Simulation summary

| formula | space group | system | theory | calculated energy gap between occupied and unoccupied states [eV] |
|---|---|---|---|---|
| Al6NP5 | P31m, trigonal | neutral N self-interstitial, periodic cell with 36 atoms | vdW-DF | 0.444 |